Calculated properties

According to HSE06, a Si dangling bond back-bonded to three Si atoms near the HfO2/Si(001) interface (0.6 Å into the Si from interface 1, the upper (001) face of Si against HfO2, total charge 0, reaction: Si• + HCl → Si-Cl + H) (remark: one path at one site in one model; the bonds that change differ from those named; the released atom ends up bonded, not free; not checked against measurements) has a relative energy of the initial state (zero: separated neutral dangling bond and HCl gas molecule) of 1.37 eV, a transition-state energy relative to the isolated neutral dangling bond and gas-phase HCl of 1.48 eV and an energy of the reaction-path end point relative to the neutral dangling bond and HCl at infinite separation of -0.04 eV.